## Sn₃CdS₄ in No. 99
PBEsol results
remark: doubtful
D(E) averaged from about 0.2 eV below to about 0.2 eV above EF: 0.116 states/eV per atom

## Ru₃NbZr₂Si₃ in No. 38, -2% uniaxial strain along [010]
PBEsol results
D(E) averaged from about 0.2 eV below to about 0.2 eV above EF: 0.592 states/eV per atom
E_strain: 4.731 meV/atom
stress along the uniaxial loading direction (positive for tension): -5.083 GPa

## Bi-IV in Cmce, -1% biaxial strain in the (001) plane
PBE results
D(E) averaged from about 0.2 eV below to about 0.2 eV above EF: 0.577 states/eV per atom
E_strain: 1.692 meV/atom
average in-plane normal stress (+ tensile, − compressive): -0.684 GPa

## CuCoSi₂ in No. 31, -2.25% biaxial strain in the (100) plane, other dimensions held
PBEsol results
D(E) averaged from about 0.2 eV below to about 0.2 eV above EF: 0.344 states/eV per atom

## WGe2 in I4/mmm, on the lattice of WSi2
LDA results
D(E) averaged from about 0.2 eV below to about 0.2 eV above EF: 0.205 states/eV per atom
⟨vF⟩: 4.837 10⁵ m/s

## HfSi₄CGe₄ in No. 160, at 7.5 GPa
r²SCAN results
D(E) averaged from about 0.2 eV below to about 0.2 eV above EF: 0.434 states/eV per atom

## Nb₃Ta₂P₅ in No. 166
r²SCAN results
remark: doubtful
D(E) averaged from about 0.2 eV below to about 0.2 eV above EF: 0.654 states/eV per atom

## AgCo₃Nb₂ in No. 166
MS2 results
D(E) averaged from about 0.2 eV below to about 0.2 eV above EF: 1.018 states/eV per atom
spin polarization near the Fermi level: 12.87 %
largest atomic spin magnetic moment: 1.533 Bohr magnetons

## L12 Au₃Pd
PBE results
D(E) averaged from about 0.2 eV below to about 0.2 eV above EF: 0.377 states/eV per atom

## Pd₂IrCo₂Si₅ in No. 99, at 6 GPa
PBEsol results
D(E) averaged from about 0.2 eV below to about 0.2 eV above EF: 0.555 states/eV per atom

## InNiZr₂Zn in No. 65, on the lattice of LiZr2NiIn
PBE results
D(E) averaged from about 0.2 eV below to about 0.2 eV above EF: 0.596 states/eV per atom

## actinium dihydride in No. 225, -2.25% uniaxial strain along [111]
r2SCAN+rVV10 results
D(E) averaged from about 0.2 eV below to about 0.2 eV above EF: 0.283 states/eV per atom
⟨vF⟩: 6.027 10⁵ m/s
E_strain: 3.272 meV/atom
stress along the uniaxial loading direction (positive for tension): -2.664 GPa

## WCrGe2Si2 in Amm2
r2SCAN+SOC results
remark: doubtful
D(E) averaged from about 0.2 eV below to about 0.2 eV above EF: 0.098 states/eV per atom

## TiMoCo3Al3 in R-3m
r²SCAN results
D(E) averaged from about 0.2 eV below to about 0.2 eV above EF: 0.677 states/eV per atom
spin polarization near the Fermi level: -25.80 %
largest atomic spin magnetic moment: 1.636 Bohr magnetons

## fluorite-type platinum dialuminide
PBEsol results
D(E) averaged from about 0.2 eV below to about 0.2 eV above EF: 0.393 states/eV per atom
⟨vF⟩: 9.940 10⁵ m/s
modulus of rigidity (Hill average): 41.80 GPa
Young's modulus E in the Hill approximation: 114.0 GPa
second-order elastic constant C11: 186.9 GPa
second-order elastic constant C12: 116.1 GPa

## TiHf₃N₄ in No. 139, -1.2% biaxial strain in the (001) plane
PBE results
D(E) averaged from about 0.2 eV below to about 0.2 eV above EF: 0.349 states/eV per atom
E_strain: 6.998 meV/atom
average in-plane normal stress (+ tensile, − compressive): -8.389 GPa

## RhKRbF₆ in No. 216, +0.75% uniaxial strain along [001]
PBE results
D(E) averaged from about 0.2 eV below to about 0.2 eV above EF: 0.802 states/eV per atom
spin polarization near the Fermi level: -99.60 %
largest atomic spin magnetic moment: 0.678 Bohr magnetons

## AlGaNAs in No. 160, on the lattice of GaAlNSb
rev-vdW-DF2 results
D(E) averaged from about 0.2 eV below to about 0.2 eV above EF: 0.260 states/eV per atom

## TiZrGe₂ in No. 38, -1.5% uniaxial strain along [100]
AM05 results
D(E) averaged from about 0.2 eV below to about 0.2 eV above EF: 0.457 states/eV per atom

## MoTaSe₄ in No. 187
LDA results
D(E) averaged from about 0.2 eV below to about 0.2 eV above EF: 0.440 states/eV per atom

## fluorite-type nickel disilicide
RPBE results
D(E) averaged from about 0.2 eV below to about 0.2 eV above EF: 0.303 states/eV per atom
⟨vF⟩: 6.865 10⁵ m/s
modulus of rigidity (Hill average): 45.70 GPa
Young's modulus E in the Hill approximation: 123.4 GPa
second-order elastic constant C11: 172.4 GPa
second-order elastic constant C12: 120.0 GPa

## PtZrSi₄ in No. 38, at 12 GPa
RPBE results
D(E) averaged from about 0.2 eV below to about 0.2 eV above EF: 0.436 states/eV per atom

## SrZn2 in P6/mmm, at 3 GPa
r²SCAN results
remark: doubtful
D(E) averaged from about 0.2 eV below to about 0.2 eV above EF: 0.676 states/eV per atom

## NbWO₄ in No. 65, on the lattice of WTiO4
revPBE results
D(E) averaged from about 0.2 eV below to about 0.2 eV above EF: 0.539 states/eV per atom

## Al₅Lu in No. 191
LDA (VWN) results
D(E) averaged from about 0.2 eV below to about 0.2 eV above EF: 0.557 states/eV per atom

## BTaC₂ in No. 156
PBE results
D(E) averaged from about 0.2 eV below to about 0.2 eV above EF: 0.448 states/eV per atom

## NiBaS₂ in No. 129, +2% uniaxial strain along [001], other dimensions held
PBE results
D(E) averaged from about 0.2 eV below to about 0.2 eV above EF: 0.508 states/eV per atom
E_strain: 2.409 meV/atom
stress along the uniaxial loading direction (positive for tension): 1.809 GPa

## MoZrN₂ in No. 187
SCAN results
D(E) averaged from about 0.2 eV below to about 0.2 eV above EF: 0.221 states/eV per atom
⟨vF⟩: 2.317 10⁵ m/s

## Ru2GeSi in P4/mmm, -1% biaxial strain in the (110) plane
PBEsol results
D(E) averaged from about 0.2 eV below to about 0.2 eV above EF: 0.160 states/eV per atom
E_strain: 3.357 meV/atom
average in-plane normal stress (+ tensile, − compressive): -4.177 GPa

## Pt₅La in No. 191
r²SCAN results
remark: doubtful
D(E) averaged from about 0.2 eV below to about 0.2 eV above EF: 0.691 states/eV per atom

## Ni₂Pt₃Co₃ in No. 25
LDA results
D(E) averaged from about 0.2 eV below to about 0.2 eV above EF: 1.237 states/eV per atom
spin polarization near the Fermi level: -54.75 %
largest atomic spin magnetic moment: 1.707 Bohr magnetons

## V₆SiAs in No. 200
PBEsol results
D(E) averaged from about 0.2 eV below to about 0.2 eV above EF: 1.070 states/eV per atom